Calculated properties

| crystal | system | method | remark | result |
|---|---|---|---|---|
| Ti(CH<sub>3</sub>)Cl<sub>3</sub>(a) + H(a) → Ti(CH<sub>3</sub>)Cl<sub>2</sub>(a) + HCl(a) on Al<sub>3</sub>Ti(110) (Al-terminated) | - | rev-vdW-DF2 | DFT didn't follow the whole path | Ti-Cl distance in the transition state (breaking bond) 3.13 Å; Cl-H distance in the transition state (forming bond) 1.35 Å; magnitude of the transition state's imaginary frequency (rigid slab) 40 cm-1; net Bader charge on the adsorbate in the transition state -1.16 e; zero-point correction to the forward barrier -0.03 eV |
| bare β-Ga<sub>2</sub>O<sub>3</sub>(010) | ordered monolayer of the thiol C12H26S (R-SH → RS* + H*, R = dodecyl, H* on a surface anion), 2.91 molecules per square nanometre, with 2 in the computational cell | BEEF-vdW on rev-vdW-DF2 geometries | not checked against measurements; the uncoated surface has a lower, rebuilt form | reaction energy per molecule (from the uncoated surface and the gas, negative if favourable) -2.73 eV |